| Compound | Space group | System | Method | Remark | Result | observed |
|---|---|---|---|---|---|---|
| Th₂CuSi₃ | P-6m2, #187 | - | DFT-PBEsol | - | square-wire resistivity ρ (w = 8 nm, T = 300 K) 23.0 μΩ cm | - |
| ScGeTe₃ | R-3, #148 | - | r2SCAN+D4 | - | electron density-of-states effective mass 3.33 m₀; smallest splitting between the lowest and next conduction bands near the conduction band minimum 0.70 eV; lightest principal electron mass 0.53 m₀; splitting between the lowest and next conduction bands at the conduction band minimum 0.79 eV; hole DOS mass 1.49 m₀; minimum splitting between the top two valence bands near the VBM 0.00 eV | - |
| Li2BaSn | Pmmn | - | r2SCAN+rVV10 | - | density 4.00 g cm⁻³; E_coh 2.80 eV/atom; DOS at E_F 0.067 per eV per atom | - |
| Zr₂CuSb₃ | P-4m2, #115 | compare: mixture | BEEF-vdW against the same mixture | - | BEEF-vdW decomposition energy ΔE_d (compound minus competing-phase mixture) 43 meV/atom | - |
| LiNi₄Sn₄Ge | P3m1, #156 | - | DFT-r2SCAN | - | 300 K resistivity of 8-nm-wide square nanowires calculated with the r²SCAN functional 14.5 μΩ cm | - |
| NbO₂Cl | P2₁/m, #11 | - | derived from a calculation of effective masses (r2SCAN on HSE06+D3's structure, without spin-orbit coupling) | - | average in-plane electron effective mass (r2SCAN) 0.55 m₀ | - |
| TiGeTe4 | Cmc21 | - | r2SCAN+rVV10 | - | heat of formation -0.44 eV/atom | - |
| ThC₂ | C2/c, #15 | - | r2SCAN+rVV10 | - | density 9.16 g cm⁻³; energy relative to the most stable decomposition products 15 meV/atom; E_coh 7.65 eV/atom; DOS at E_F 0.39 per eV per atom | ThC2 (monoclinic, C2/c): density 8.96 g/cm³, cohesive energy 7.35 eV per atom (atomization energy from thermochemical data at 298 K) |
| As₂S₃ | P2₁, #4 | - | DFT-HSE06 | - | theoretical direct gap E_g^dir 2.56 eV | As2S3 (phase not stated): smallest direct gap 2.9 eV (single crystal, optical absorption and reflectivity) |
| Th₃SiC | Cmcm, #63 | - | DFT-r2SCAN | - | density 10.12 g cm⁻³; energy relative to the most stable decomposition products 31 meV/atom; E_coh 6.51 eV/atom; DOS at E_F 0.65 per eV per atom | - |
| LiMgPd | Pnma, #62 | - | DFT-PBE | - | V/N 16.3 Å^3/atom | - |
| ErOAt | P4/nmm, #129 | - | r2SCAN+rVV10 | 4f moments left out | magnetization M 0.00 μB per atom | - |